First-principles data

La6AlSb2, (10-10) film, about 7 Å thick (on the ordered crystal's own axes), with Y for the outermost La
functional: DFT (PBEsol)
density of states within about 0.2 eV of the Fermi energy: 1.820 states/eV per atom

Ta3TiV6Cu2 (space group R3m, no. 160)
functional: r2SCAN+SOC
remark: doubtful: it includes the strain energy of another functional's geometry
formation energy: -0.01 eV per atom

MgZr2N (space group R3m, no. 160), (11-20)-oriented surface, 9.8 Å slab
functional: DFT (r2SCAN)
calculated bandgap: 0.00 eV

CdHgSSe (space group Cm), Br substituting for S (site 1 of 4), 1 in 8
functional: DFT (PBEsol)
energy of substitution: -0.02 eV

Hg8STe7 (space group Fmm2, no. 42), vanadium at the Hg position (site 2 of 4), 1 of 16 replaced
functional: DFT (r2SCAN)
energy of substitution: -0.11 eV

LaSc3Zn4 (space group P4/mmm), neutral Sc vacancy (site 2 of 3), 32-atom cell
functional: DFT (r2SCAN)
remark: doubtful: the result may have an error that comes from the set-up or the analysis
average outward displacement of the defect's nearest neighbors: -0.006 Å

Co2NiAg (space group P4/mmm, no. 123)
functional: DFT (PBEsol)
unit-cell parameter a: 3.577 Å
lattice constant c: 3.751 Å

Ir3Co4 (space group R-3m), (11-20) surface, 3.9 Å film
functional: SevenNet-l3i5 (machine-learned potential)
E_surf: 2.81 J m-2

RbLiSnCl6 (space group P312, no. 149)
functional: SevenNet-l3i5+D3(BJ) (machine-learned potential)
atomic volume: 29.0 Å³ per atom

CsRbH2 (space group P4/mmm), neutral Rb-on-Cs antisite, 32-atom cell, from the pure elements
functional: DFT-LDA
remark: doubtful: it includes the strain energy of another functional's geometry
defect formation enthalpy ΔHf: 0.27 eV

Na3Ba3AsSb2 (space group P-62m, no. 189), (10-10)-oriented surface, 21.6 Å slab
functional: hybrid DFT (HSE06)
average nearest-neighbor distance ⟨dNN⟩: 3.260 Å
film thickness (nucleus to nucleus): 20.38 Å
minimum nearest-neighbour distance: 3.147 Å

TlCdBr3 (space group Pnma, no. 62), (001)-oriented surface, 22.8 Å slab
functional: HISS
conduction band minimum below the vacuum level: 3.22 eV

MnBiNbO5 (space group P1, no. 1), Sn at the Bi position (SnBi), 1 of 4 replaced
functional: DFT (PBEsol)
total magnetization of the cell: 1 μB
maximum spin magnetic moment on a single atom: 4.081 μB

Ti4SiC2Sb (space group P-6m2, no. 187)
functional: DFT (PBEsol)
C33: 297.6 GPa
C44: 124.0 GPa
Poisson's ratio (Voigt–Reuss–Hill average): 0.238
longitudinal acoustic velocity (polycrystalline average): 7.315 km/s
transverse sound velocity vt of the polycrystalline aggregate: 4.290 km/s
Debye temperature (elastic): 593.9 K

In4Al3P7 (space group R3m)
functional: HSE12s
calculated largest Eg near the Fermi energy: 1.752 eV
calculated occupied-unoccupied gap: 1.752 eV

RhPt2B (space group Pmmn), (100) surface, 8.3 Å film
functional: hybrid DFT (HSE06)
remark: doubtful: it includes the strain energy of another functional's geometry
E_surf: 2.01 J m-2

Cr3Pd2 (space group I4/mmm)
functional: hybrid DFT (HSE06)
density of states within about 0.2 eV of the Fermi energy: 0.669 states/eV per atom

beta-MoB2 (space group R-3m), Al substituting for Mo, 1 in 8
functional: BEEF-vdW
energy of substitution: 1.60 eV

GaAl4As4Sb (space group I-4m2, no. 119), (100)-oriented surface, 4.1 Å slab
functional: DFT (PBEsol)
conduction band minimum below the vacuum level: 3.79 eV

Ti3Pt2PdZn2Al (space group Amm2, no. 38)
functional: hybrid DFT (HSE06)
density of states within about 0.4 eV of the Fermi energy: 0.471 states/eV per atom

ScPd2Ga (space group Fm-3m, no. 225)
functional: HISS
density of states within about 0.4 eV of the Fermi energy: 0.371 states/eV per atom

YCd2SbO6 (space group R3), neutral Cd vacancy (site 2 of 2), 40-atom cell, from the pure elements
functional: DFT (PBEsol)
defect formation enthalpy ΔHf: 4.97 eV

Hf8C2N3 (space group C2/m, no. 12)
functional: PET-OMat-S (machine-learned potential)
Hill-averaged shear modulus GH: 102.3 GPa
Young's modulus (Voigt–Reuss–Hill average): 257.3 GPa
Poisson's ratio (Voigt–Reuss–Hill average): 0.258
longitudinal acoustic velocity (polycrystalline average): 4.911 km/s
transverse sound velocity vt of the polycrystalline aggregate: 2.803 km/s
Debye temperature (elastic): 378.9 K

Fe2P2O7 (space group P21/c), (010) surface, 4.9 Å film
functional: DFT (PBEsol)
maximum spin magnetic moment on a single atom: 3.390 μB

SrBaCdPbTe4 (space group P-1)
functional: DFT (r2SCAN)
remark: doubtful
conduction-band effective mass: 0.20 m_0

TiV3Ru8Ni4 (space group I4/mmm, no. 139)
functional: optB86b-vdW
remark: doubtful: it includes the strain energy of another functional's geometry
energy of mixing ΔE_mix (reference states: VRu2Ni and TiRu2Ni, both in space group P4/mmm): -1.980 meV atom⁻¹

ZrRuNiIn (space group F-43m, no. 216), Hf at the Zr position (HfZr), 1 of 8 replaced
functional: r2SCAN+SOC
density of states within about 0.4 eV of the Fermi energy: 0.642 states/eV per atom

ScMnGe (space group P4/nmm, no. 129), Cr at the Mn position (CrMn), 1 of 8 replaced
functional: DFT (PBEsol)
remark: doubtful
density of states within about 0.4 eV of the Fermi energy: 0.811 states/eV per atom
spin polarization near the Fermi level: -9.23 %
total magnetization of the cell: 14.31 μB
maximum spin magnetic moment on a single atom: 2.196 μB

TiCoNiZn (space group I-4m2, no. 119), (100)-oriented surface, 3.8 Å slab
functional: DFT (r2SCAN)
average nearest-neighbor distance ⟨dNN⟩: 2.350 Å
film thickness (nucleus to nucleus): 2.299 Å
minimum nearest-neighbour distance: 2.309 Å

MgSc2Fe (space group P4/mmm, no. 123), (110)-oriented surface, 8.8 Å slab
functional: r2SCAN+rVV10
density of states within about 0.2 eV of the Fermi energy: 1.056 states/eV per atom

CsK2HSe2O8 (space group Cm)
functional: DFT (PBEsol)
frequency of the highest optical mode at Γ in the computed cell: 1639 cm⁻¹

Ca2LaFeO6 (space group R-3, no. 148), Co at the Fe position (CoFe), 1 of 4 replaced
functional: r2SCAN+rVV10
remark: not the ground state
total magnetization of the cell: 11 μB
maximum spin magnetic moment on a single atom: 2.548 μB